Computed values

With r2SCAN meta-GGA, we obtain for La3 Pd4(10-11) (R-3) (top layer La, then Pd and Pd) an E_vac − E_F of 2.82 eV. Calculations on Ca1 P2 Pd5(011) (Immm) (top layer a half layer of Ca, then Pd) with r2SCAN meta-GGA yield an E_vac − E_F of 3.73 eV. With r2SCAN meta-GGA, we obtain for ordered Ge0.4375Si0.5625(10-4) (P1) (top layer Ge4Si4, then Ge3Si5) an E_vac − E_F of 4.74 eV. With r2SCAN meta-GGA, we obtain for the (103) surface of BaFe2P2 (I4/mmm) (ending in Fe over P) an E_vac − E_F of 3.34 eV. Calculations on Mg3 Si3 Sr1(100) (Cmcm) (top layer Mg3 Si3 Sr1, then Mg3 Si3 Sr1) with r2SCAN meta-GGA yield an E_vac − E_F of 3.73 eV. Calculations on Au2 In1 Th1(100) (Fm-3m) (top layer ThIn, then 2 Au) with r2SCAN meta-GGA yield an E_vac − E_F of 3.29 eV. Calculations on mooihoekite Cu9Fe9S16(110) (top layer a half layer of Cu2Fe2S4, then Cu2Fe2S4 and Cu3Fe3S4) with r2SCAN meta-GGA yield an E_vac − E_F of 5.46 eV. With r2SCAN meta-GGA, we obtain for N3 Sc2 Zr1(011) (Immm) (top layer a half layer of Zr, then N) an E_vac − E_F of 2.76 eV. With r2SCAN+rVV10, we obtain for Ba1 Bi2 Pd2(010) (P2_1/m) (top layer Ba1 Bi2 Pd2, then Ba1 Bi2 Pd2) an E_vac − E_F of 3.82 eV. Calculations on the (101) surface of B11 TiAg (P4/nmm) (ending in Ti over Ag) with r2SCAN meta-GGA yield an E_vac − E_F of 3.54 eV. Calculations on ordered LaCuGe0.5Si0.5(0001) (P-6m2) (top layer La, then CuSi) with r2SCAN meta-GGA yield an E_vac − E_F of 3.20 eV. With r2SCAN meta-GGA, we obtain for type-I clathrate Ba4Si23(110) (top layer 2 Si (out of BaSi4), then 2 Si) an E_vac − E_F of 4.02 eV. Calculations on Ni6 Si6 Y1(101) (P-4b2) (top layer NiSi2, then Ni2Si) with r2SCAN meta-GGA yield an E_vac − E_F of 4.77 eV. Calculations on Ba1 Ir1 P1(100) (P2_13) (top layer P, then Ba) with r2SCAN meta-GGA yield an E_vac − E_F of 2.85 eV. With r2SCAN meta-GGA, we obtain for Co4 Zn1 Zr1(110) (F-43m) (top layer ZrCo2Zn, then 2 Co) an E_vac − E_F of 4.04 eV. Calculations on As4 Sc8 Se3(010) (C2/m) (top layer Sc4As2Se2, then Sc4As2Se) with r2SCAN meta-GGA yield an E_vac − E_F of 3.43 eV. Calculations on Cu1 Si64(11-20) (R-3m) (top layer 16 Si, then 16 Si and 16 Si) with r2SCAN meta-GGA yield an E_vac − E_F of 4.94 eV. Calculations on the (10-11) surface of Mn4GaAlC2 (P-6m2) (ending in Ga over Mn and C) with r2SCAN meta-GGA yield an E_vac − E_F of 4.38 eV. With r2SCAN meta-GGA, we obtain for Ag4 Mg2 Sc1 Y1(10-11) (R-3m) (top layer Ag, then Mg) an E_vac − E_F of 3.86 eV. Calculations on Ir1 La4 S1 Se2(10-1) (P2/m) (top layer La2SeS, then La2IrSe) with r2SCAN+rVV10 yield an E_vac − E_F of 2.32 eV. Calculations on the (10-10) surface of V6C5 (P3112) (ending in V2C (out of V4C4) over V2C5) with r2SCAN meta-GGA yield an E_vac − E_F of 3.42 eV. With r2SCAN meta-GGA, we obtain for Au1 Ge1 Li2(110) (F-43m) (top layer Au1 Ge1 Li2, then Au1 Ge1 Li2) an E_vac − E_F of 4.02 eV. Experiment gives SiC (hexagonal, P63mc) a work function of 4.4 eV (300 K). Calculations on 10H-SiC(10-10) (P3m1) (top layer Si2C2 (out of Si3C3), then Si4C4) with r2SCAN meta-GGA yield an E_vac − E_F of 4.72 eV. With r2SCAN meta-GGA, we obtain for L12 Ni3Cu(110) (top layer 2 Ni, then NiCu) an E_vac − E_F of 4.25 eV. With r2SCAN meta-GGA, we obtain for Cr2 Te3(0001) (P-31c) (top layer a half layer of Cr, then 3 Te) an E_vac − E_F of 4.68 eV. With r2SCAN meta-GGA, we obtain for In7 Pt3(100) (Im-3m) (top layer Pt4In4, then PtIn4) an E_vac − E_F of 4.37 eV. As measured, O3 Ru1 Sr1 (Pnma) has a work function of 5.3 eV (approximate value). Calculations on O3 Ru1 Sr1(001) (C222_1) (top layer a half layer of SrO, then O and Ru) with r2SCAN meta-GGA yield an E_vac − E_F of 3.84 eV. With r2SCAN meta-GGA, we obtain for the (11-20) surface of NaMo3Se3 (P63/m) (ending in Se (out of MoSe) over Se, Mo (out of MoSe) and Mo) an E_vac − E_F of 4.06 eV. Calculations on Co1 Mn3(101) (I4/mmm) (top layer Mn, then Co, Mn and Co) with r2SCAN meta-GGA yield an E_vac − E_F of 3.74 eV. With r2SCAN meta-GGA, we obtain for the (10-10) surface of DyCuSi (P63/mmc) (ending in CuSi over CuSi) an E_vac − E_F of 4.67 eV. Calculations on Cu3 O12 Pr1 Ru4(100) (Im-3) (top layer PrCu2O4 (out of PrCu3O4), then 2 O) with r2SCAN meta-GGA yield an E_vac − E_F of 4.07 eV. With r2SCAN+rVV10, we obtain for As1 La4 Se3(001) (I4/mmm) (top layer La2Se2, then La2AsSe) an E_vac − E_F of 2.37 eV.